compound & space group & system & functional & remark & result \\
\hline
SrNiCl6 & R-3m, No. 166 & - & PET-MAD-S 1.6 (machine-learned potential) & - & lowest optical phonon frequency at Γ (imaginary shown as negative) -36.81 cm^-1 \\
Cd2Zn3O5 & Cm & - & LDA & doubtful: it includes the strain energy of another functional's geometry & ΔHf -1.49 eV/atom \\
GaBP2 & P3m1, No. 156 & - & PBEsol & - & theoretical minimum vertical band gap 0.997 eV \\
Rb4H4TeSSe2 & Cm & on the lattice of Cs4H4TeSSe2 & r2SCAN & - & lowest optical phonon frequency at Γ (imaginary shown as negative) 30.39 cm^-1; ⟨ε∞⟩ 2.668; orientationally averaged refractive index in the long-wavelength limit 1.633 \\
SiSSe & C2/m & at 4 GPa & r²SCAN+D3(BJ) & without LO-TO splitting & top zone-centre optical mode 592 cm^-1 \\
ZnCd3In2P2N8 & P1, No. 1 & - & PBEsol & - & GH 64.93 GPa; VRH-averaged elastic modulus E 171.1 GPa; max. Γ phonon freq. (computed cell) 915.1 cm^-1; formation energy referenced to the Pmn21 phases of Zn2InPN4 and Cd2InPN4 11.86 meV per atom; Voigt-Reuss-Hill Poisson ratio ν_VRH 0.318; longitudinal acoustic velocity (polycrystalline average) 6.093 km s⁻¹ \\
Co2FeAl & Fm-3m, No. 225 & uniaxial strain ε = +1.5% along [111] & r2SCAN & without LO-TO splitting & top zone-centre optical mode 363 cm^-1 \\
MgAsPN4 & Cc, No. 9 & - & EV93 & - & theoretical energy band gap 3.15 eV \\
Ir4P4Te3S & R3, No. 146 & - & HSE06 & - & ΔHf -0.70 eV/atom \\
LaLuCu2O2Se2 & P4mm, No. 99 & uniaxial strain ε = -0.8% along [100] & r2SCAN & - & lowest optical phonon frequency at Γ (imaginary shown as negative) 48.37 cm^-1; ⟨ε∞⟩ 7.307; orientationally averaged refractive index in the long-wavelength limit 2.703 \\
Ge3Si & P3m1, No. 156 & - & HSEsol & - & theoretical minimum vertical band gap 0.611 eV \\
K3H2F & Immm, No. 71 & - & r2SCAN & - & lowest optical phonon frequency at Γ (imaginary shown as negative) 95.80 cm^-1; ⟨ε∞⟩ 2.352; orientationally averaged refractive index in the long-wavelength limit 1.534 \\
Ga3Al2P2Bi3 & R3m, No. 160 & - & HSE06 & doubtful: it includes the strain energy of another functional's geometry & ΔHf -0.16 eV/atom \\
elemental antimony (Sb) & I4/mmm, No. 139 & - & PBEsol & doubtful: the cell is unstable against strain in DFT & C11 115.5 GPa; C12 37.37 GPa; C13 60.90 GPa; C33 59.69 GPa; C44 -14.85 GPa \\
BaSrCdSb2 & Cmc21, No. 36 & - & PBEsol & without LO-TO splitting & top zone-centre optical mode 152 cm^-1 \\
Lu2RhNi3 & R-3m, No. 166 & - & HSE06 & - & average volume per atom 15.2 Å³ per atom \\